Calculated properties

We ran PET-MAD-S 1.6 (machine-learned potential) on Pb4SnSe5 (110) (space group #139) (12.1 Å thick layer) and found that its surface formation energy is 0.17 J/m^2.
We ran GGA-PBEsol on the (10-10) surface of PdCo2Si6 (space group P-3m1) (9.8 Å film) and found that its surface formation energy is 1.86 J/m^2.
We ran GGA-PBEsol on the (110) surface plane of LaB6 (lanthanum hexaboride) (space group #221) (5.8 Å thick layer) and found that its surface formation energy is 3.06 J/m^2.
We ran GGA-PBE on the (010) surface of CsGeBr2Cl (space group Cm) (8.0 Å film) and found that its surface formation energy is 0.06 J/m^2.
When the (11-20) surface of InGaAlN3 (space group P3m1) (9.9 Å film) is calculated with DFT-LDA (remark: doubtful: it includes the strain energy of another functional's geometry), the surface formation energy is 1.69 J/m^2.
We ran PET-OMAD-S (machine-learned potential) on InGa2P3 (100) (space group #119) (3.9 Å thick layer) and found that its surface formation energy is 0.66 J/m^2.
When WGeSi (110) (space group #107) (11.5 Å thick layer) is calculated with rev-vdW-DF2 (remark: doubtful: it includes the strain energy of another functional's geometry), the surface formation energy is 2.20 J/m^2.
We ran DFT-LDA on RuGe (110) (space group #221) (4.2 Å thick layer) and found that its surface formation energy is 1.80 J/m^2.